Computed values

Formula; System; Functional; Remark; Core-level F 1s binding energy (from the vacuum level of the adsorbate-free surface, calibrated to one measured line) [eV]
fluorinated monoclinic HfO2(-111) with a surface F density of 18.3 × 10¹⁴ cm⁻²; "surface F atom (bonded to 2 Hf, and to Zr of the adsorbate; 0.4 Å below the adsorbate-free surface's top heavy atom; F-Hf 2.05 to 2.57 Å, F-adsorbate Zr 2.50 Å) beside intact adsorbed Zr(NMe2)4, coverage 0.76 per nm²"; PBEsol ΔSCF on r2SCAN+rVV10 geometries; "its lab check passed, but had no case like this; the surface is metastable, as it has a lower form; a bond of the surface opens"; 692.18